Simulation summary

r2SCAN meta-GGA predicts that the (12-30) surface plane of Ba3Co(CN)3 (P63/m, No. 176) (spin-unpolarized) has a surface energy per unit area of 0.56 J/m².
r²SCAN, for the best-conducting or the mean polarisation gives ThSi2-type YSi2 (I41/amd) a lowest plasmon energy for the most conductive or the average polarisation of 15.85 eV.
r²SCAN+rVV10 gives KNbCl6 (F-43m, No. 216) a density of 2.46 g/cc, a ΔE vs. competing phases of 23 meV per atom and a cohesive energy per atom of 3.72 eV per atom.
HSE06 hybrid DFT predicts that CuHgInTe3 (Cm, No. 8) (temperature: 300) has a largest eigenvalue of the κl tensor at 300 K (HSE06 + BTE) of 2.24 W/mK, a direction-averaged LTC in the isotopically pure limit at 300 K (phonon BTE at the HSE06 level) of 1.96 W/mK, a HSE06-BTE ratio of four-phonon to total scattering for heat-conducting modes at T = 300 K of 20.2 %, a phonon mean free path at 50% cumulative lattice thermal conductivity at 300 K (BTE, HSE06) of 105.8 nm, a lattice thermal conductivity κa at 300 K (Boltzmann transport, HSE06 hybrid functional) of 1.83 W/mK and a phononic thermal conductivity κph parallel to the crystallographic b axis at 300 K from the BTE at the HSE06 level of 2.24 W/mK.